DFT results

* one B-for-Si substitution 2.5 Å deep in tetragonal WSi2(112) with Si termination: RPBE on rescaled rev-vdW-DF2 geometries (remark: the same calculation in rev-vdW-DF2 missed its lab check on pure metals) substitutional impurity formation energy (μ_B set by gaseous BH3 minus 3/2 H2, μ_Si by bulk solid Si) 0.15 eV, E_seg (vs. equivalent site 4.4 Å deep, negative when this site is preferred) -0.70 eV
* clean bixbyite In2O3(111), reaction InCl3* + NH3(g) → InCl3(NH3)* at a top In atom (originally bonded to 5 O), 1.78 nm² surface cell: RPBE//r²SCAN+rVV10 (remark: not checked against measurements; a state may be metastable; the last uptake includes an O atom's return to its site) reaction energy of the ligand's uptake -1.31 eV
* InGaZnO4 (No. 10), lithium substituting for zinc (Li_Zn), ordered cations, spin moment of 1 μB in the 0 charge state and 0 μB in the -1 charge state: HISS mass-weighted lattice relaxation ΔQ between the 0 and -1 charge states 4.26 amu^½ Å, largest atomic displacement between the 0 and -1 charge states 0.33 angstrom
* W (Im-3m), I migration by the interstitial mechanism, at the highest saddle for diffusion in three dimensions, I next to 8 W, host W displaced off the lattice sites: r²SCAN shortest I-W interatomic distance 2.34 angstrom, off-center displacement of I from the vacancy at the nearest ideal W site 1.63 angstrom, I jump distance 1.05 angstrom
* Ag_Cu substitutional defect in amorphous Cu50Zr50, site average: RPBE on r²SCAN geometries (remark: not checked against measurements; a learned potential made the glass) site-substitution energy against elemental bulk Ag and Cu 0.54 eV
* (001)-oriented SrRuO3/P4mm-PbTiO3/SrRuO3 heterostructure with SrO-terminated electrodes under short-circuit boundary conditions, 9 cation planes thick, ending in TiO2, cubic perovskite SrRuO3 strained to fit the film, abrupt single-domain model, polarity named as it started: r²SCAN+rVV10 (remark: not checked against measurements; the film is so thin that its interfaces distort its middle; the film lost most of its polarization as it relaxed; sensitive to spin) electric flux density at the center of the film 1.0 μC cm⁻²
* free-standing wurtzite (P6_3mc) GaN(11-20) slab with 10 cation layers, 3 H2O adsorbed on each surface per 29 Å² cell: r²SCAN+rVV10 (remark: not checked against measurements; some molecules are loosely bound and turn easily; sensitive to the arrangement of H) eff. coordination no., cation layer 7 from the higher-vacuum-level side 4.0, eff. coordination no., cation layer 8 from the higher-vacuum-level side 4.0, eff. coordination no., cation layer 9 from the higher-vacuum-level side 4.0, eff. coordination no., cation layer 10 from the higher-vacuum-level side 3.9
* gas-phase reaction MgCpCl → MgCp + Cl: PBE0-D3(BJ) R(Mg-Cl_LG) in the reactant, LG = leaving group 2.189 angstrom, total Wiberg-Mayer bond index to the leaving ligand 0.41, relaxed bond force constant k_relaxed for the bond that dissociates 193 N/m, net charge on the dissociating ligand in the undissociated reactant from Bader analysis -0.86 e, unrelaxed electronic dissociation energy 471 kJ/mol
* dangling bond on a silicon atom with two Si and one O nearest neighbors, in the vicinity of the interface of the Si(001)/SiO2/HfO2 stack, 0.6 Å into the Si from interface 1, the upper (001) face of Si against SiO2, total charge 0, reaction: Si• + H2O → Si-OH + H: r²SCAN+rVV10 (remark: one path at one site in one model; the released atom ends up bonded, not free; an end point may not be fully relaxed; not checked against measurements) IS energy referenced to the separated reactants, neutral dangling bond and gas-phase H2O -1.85 eV, relative energy of the transition state (zero: separated neutral dangling bond and H2O gas molecule) 0.14 eV, final-state energy, EFS, with the bare neutral dangling bond and H2O in the gas phase as the energy zero -0.52 eV
* PtAl (P213), free-standing 0.98 nm thick (100) film, 8 atomic layers, both faces Al/Pt-terminated and cut 0.92 Å above the next Al/Pt layer, 300 K, current along the more conductive in-plane <100> axis: RPBE on rescaled r²SCAN geometries (remark: not checked against measurements) ballistic electrical conductance per unit transverse length 5.38 G₀/nm, Sharvin conductance per unit area 0.422 ×10¹⁵ S/m², conductance per unit cross section relative to bulk in the ballistic limit 1.82, (σ/τ)/(σ/τ)_bulk at equal constant τ 1.79
* OH/4H-SiC(0001) (1 ML, Si on-top sites), band of the symmetric C-H stretch of CH3 bonded to Si (3 modes per cell) at the reacting site after the step O-H* + SiMe3(NMe2) → O-SiMe3* + HNMe2, cell area 1.0 nm²: r²SCAN+rVV10 (remark: an idealized termination; the product may have lower forms) harmonic vibrational frequency of the band's lowest mode 3011 1/cm, ω_harm (highest mode of the band) 3020 1/cm
* O2 adsorbate on non-crystalline Al2O3 with an areal density of 7.2 OH groups per nm², molecular adsorption, coverage 0.90 nm⁻²: r²SCAN+rVV10 (remark: one small patch, and a learned potential made the glass; the surface is metastable, as it has a lower form) Q_Bader(adsorbate), net -0.03 e, adsorption-induced vacuum level shift 0.00 eV, absolute value of the Hirshfeld magnetic moment on the adsorbate 1.96 μB
* hexagonal Mg2Ni (No. 180), geometry optimized at the r²SCAN level: LAK + Boltzmann transport with a constant mean free path (remark: not checked against measurements) [ρ(B) − ρ(0)]/ρ(0) (orbital, B ⊥ J, mean of three axes, Bλ = 100 T nm) 7.0 %, [ρ(B) − ρ(0)]/ρ(0) (orbital, B ⊥ J, mean of three axes, Bλ = 1000 T nm) 140 %, orbital Δρ∥/ρ0 averaged over three axes at Bℓ = 100 T·nm 4.0 %, orbital Δρ∥/ρ0 averaged over three axes at Bℓ = 1000 T·nm 54 %
* amorphous In-Ga-Zn oxide (In:Ga:Zn = 2:1:1), O atom (bonded to 1 In, 1 Ga and 2 Zn; 3.87 Å from the defect) at interstitial H (charge -1; as H on metal; nearest metals In at 1.8 Å, In at 1.9 Å, Ga at 2.8 Å, In at 3.4 Å and Ga at 3.5 Å): r²SCAN (remark: not checked against measurements; a learned potential made the glass; usually not the lowest form at this charge; without the cell's charged background, about 0.2 eV higher per unit of positive charge; with the core hole its sign may differ) initial-state O 1s binding energy relative to the average for oxygen in the defect-free film -0.26 eV, initial-state oxygen 1s core-electron binding energy minus that of the same atom without the defect -0.15 eV
* amorphous 10:1:1 indium-gallium-zinc oxide, In atom (with a share of the trapped electrons; neighbours O at 2.16, 2.18 and 2.22 Å; nearest metal In at 2.90 Å; 2.62 Å from the defect) at interstitial H (charge -1; as a hydroxyl; nearest metals In at 2.4 Å, In at 2.5 Å, In at 2.5 Å, In at 2.6 Å and In at 3.1 Å): r²SCAN (remark: a learned potential made the glass; it may ionize in a larger cell; metals trap two of the electrons, and in HSE06 such forms are almost never as stable as charge +1; includes a lasting rearrangement of the glass) defect-induced increase in the s-electron population of the atom's sphere 0.23
* diamond cubic Si (Fd-3m), In on Si's site next to Sn on Si's site, charge 0, spin 1/2, about C3v symmetry, nucleus: In with 3 Si at 2.51 Å and 1 Sn at 2.80 Å, part of the defect, 2.8 Å from the atom with the most spin: r²SCAN on HSE06 geometries atomic spin population (Voronoi partitioning) 0.127 electrons
* tetragonal ZrO2, nickel interstitial (Ni_i): r²SCAN Q_Bader(Ni), q = +3 1.31 e, Q_Bader(Ni), q = +2 1.16 e, Q_Bader(Ni), q = +1 0.76 e, Q_Bader(Ni), q = 0 0.41 e
* unsupported 8-cation-layer (011) slab cleaved from ferroelectric o-Hf0.5Zr0.5O2 (Pca21), [001] polar axis, alternating Hf/Zr cation planes, OH⁻ adsorption on the positive face and H⁺ adsorption on the negative face, 3 of each per 75 Å² (1×2) cell: one-shot HSE06 on r²SCAN+rVV10 orbitals and geometries (remark: not checked against measurements; includes the effect of the field from its faces' net charge; it may have no barrier to the lower form; only metastable) slab energy in excess of the bulk crystal and free H2O at 0 K, divided by the total area of both surfaces 0.959 J/m2, relative energy (references: bulk monoclinic P21/c and free H2O, 0 K) 346.6 meV per cation
* aqueous Si–N cleavage in a silicon nitride cluster model (ring SiF2NH(SiH2NH)2, site SiF2-NH, etchant HF), extra explicit waters: 3, etchant: 1 M, mechanism: associative: LC-ωPBE-D3(BJ)/SMD//B3LYP-D4 (remark: this method missed its lab check; the change with temperature is unreliable; ωB97M-V's Si-N barriers are far below those from measured etch rates) base-10 logarithm of the per-bond Eyring rate in s⁻¹ at 80 °C and an etchant concentration of 1 mol L⁻¹ 3.5
* InN (No. 186), (0001) intrinsic stacking fault with ...ABABCBCB... stacking, 2% biaxial tensile strain in the plane: LDA on r²SCAN geometries (remark: not checked against measurements) planar fault energy 46.5 mJ/m²
* the reaction CH3CH* → CH3* + CH* on Rh(211): harmonic transition-state theory on rev-vdW-DF2 (remark: this method missed its lab check on barriers) log10(kf/s⁻¹) at 200 °C 3.8, log10(kf/s⁻¹) at 300 °C 5.3, log10(kf/s⁻¹) at 400 °C 6.4, lg(k_rev/s⁻¹) at 300 °C, site-normalised, unit coverages 1.2
* reaction Ru(dmbd)(CO)3* + O* → Ru(CO)3* + CH3C(CH2)C(CH2)(CH3)O* on Ru(0001), dmbd: 2,3-dimethylbutadiene: harmonic transition-state theory on optB88-vdW//rev-vdW-DF2 (remark: the same calculation in rev-vdW-DF2 missed its lab check on barriers; a ligand is bound by another atom than usual; only an estimate, as no saddle converged) log10 of the forward rate constant in s⁻¹ at 200 °C, per site at unit coverages -10.7, log10 of the forward rate constant in s⁻¹ at 300 °C, per site at unit coverages -6.3, log10 of the forward rate constant in s⁻¹ at 400 °C, per site at unit coverages -3.2
* aqueous conversion of [Mg(NH3)(H2O)5]²⁺ (octahedral, singlet) to [Mg(NH3)(H2O)4]²⁺ (trigonal bipyramidal, singlet), water gained or lost referenced to the liquid: LC-ωPBE-D3(BJ)/SMD//B3LYP-D4 with no outer waters (remark: not checked against measurements) standard free energy change ΔG° at 25 °C 13.7 kJ/mol
* solid C10H24Cl2N6Si (SMILES CN(C)C(=N[Si](Cl)(Cl)N=C(N(C)C)N(C)C)N(C)C), molecular crystal, space group P21/c, 4 formula units per primitive cell, hypothetical packing copied from the Ge analogue: PBE0-D4//rev-vdW-DF2 (remark: the same calculation in rev-vdW-DF2 missed its lab check on differences between like compounds) static energy of sublimation ΔE_sub, phonons and molecular vibrations excluded 123.0 kJ/mol, molar enthalpy of sublimation at T = 298 K, taken as the electronic sublimation energy minus 2RT 118.0 kJ/mol, D4 dispersion correction to the static sublimation energy 121.9 kJ/mol